Within HSE06, N on As's site next to a vacancy of Ga in zinc-blende GaAs (F-43m) (charge -1, spin 1, about Cs symmetry, nucleus: Ga with 4 As at 2.44 to 2.47 Å, 2.44 Å from the atom with the most spin, mean of 2 alike) (remark: the isotropic part lacks core polarization) is found to have a gallium-69 hyperfine parameter along the principal axis of weakest coupling of -20.6 MHz, a ⁶⁹Ga principal hyperfine coupling constant (second largest in magnitude) of -25.4 MHz and a gallium-69 hyperfine parameter along the principal axis of strongest coupling of -26.9 MHz.
Cr on Ga's site in β-Ga2O3 (C2/m) (charge 0, spin 3/2, on the Ga site with 6 O at a mean 2.00 Å, about Cs symmetry, nucleus: Ga with 6 O at 1.94 to 2.09 Å, 3.04 Å from the atom with the most spin, mean of 2 alike) was studied in HSE06 (remark: the isotropic part lacks core polarization), where its gallium-69 hyperfine parameter along the principal axis of weakest coupling equals 21.7 MHz, its ⁶⁹Ga principal hyperfine coupling constant (second largest in magnitude) equals 21.8 MHz and its gallium-69 hyperfine parameter along the principal axis of strongest coupling equals 24.5 MHz.
A phosphorus dopant on a nitrogen site in gallium mononitride (GaN) (charge +1, spin 1/2, about C1 symmetry, nucleus: Ga with 3 N at 1.93 Å and 1 P at 2.23 Å, 2.23 Å from the atom with the most spin) was studied in HSE06 (remark: the isotropic part lacks core polarization), where its gallium-69 hyperfine parameter along the principal axis of weakest coupling equals -44.9 MHz, its ⁶⁹Ga principal hyperfine coupling constant (second largest in magnitude) equals -46.7 MHz and its gallium-69 hyperfine parameter along the principal axis of strongest coupling equals -50.6 MHz.
Mn on Ga's site in InGaZnO4 (P2/m) (Ga and Zn ordered in rows, charge +2, spin 1, about Cs symmetry, nucleus: Ga with 5 O at 1.85 to 2.09 Å, 3.35 Å from the atom with the most spin, mean of 2 alike) was studied in HSE06 (remark: the isotropic part lacks core polarization), where its gallium-69 hyperfine parameter along the principal axis of weakest coupling equals 12.4 MHz, its ⁶⁹Ga principal hyperfine coupling constant (second largest in magnitude) equals 12.8 MHz and its gallium-69 hyperfine parameter along the principal axis of strongest coupling equals 14.3 MHz.
Within HSE06, a gallium self-interstitial in gallium monophosphide (GaP) (charge 0, spin 1/2, about Cs symmetry, nucleus: Ga with 3 P at 2.38 to 2.62 Å and 4 Ga at 2.67 to 2.76 Å, part of the defect, 2.67 Å from the atom with the most spin) (remark: this charge is never the stable one; the state is in doubt; the isotropic part lacks core polarization) is found to have a gallium-69 hyperfine parameter along the principal axis of weakest coupling of -5.90 MHz, a ⁶⁹Ga principal hyperfine coupling constant (second largest in magnitude) of -7.29 MHz and a gallium-69 hyperfine parameter along the principal axis of strongest coupling of 43.4 MHz.
Gallium on a lattice site next to interstitial iron in elemental silicon (Si) (charge 0, spin 3/2, about C3v symmetry, nucleus: Ga with 4 Si at 2.33 to 2.44 Å and 1 Fe at 2.49 Å, part of the defect, 2.49 Å from the atom with the most spin) was studied in HSE06 (remark: the isotropic part lacks core polarization), where its gallium-69 hyperfine parameter along the principal axis of weakest coupling equals -13.1 MHz, its ⁶⁹Ga principal hyperfine coupling constant (second largest in magnitude) equals -13.1 MHz and its gallium-69 hyperfine parameter along the principal axis of strongest coupling equals -23.3 MHz.